First-principles data

Task: estimate the PBEsol result for AlMn$_{2}$Zn(110) surface (space group P4/mmm) (5.7 Å film).
Answer: near-Fermi-level density of states (DOS, window half-width ≈ 0.2 eV) 0.834 states/eV per atom, near-E$_{F}$ spin polarization -25.39 % and largest single-site spin moment (m$_{max}$) 3.052 μB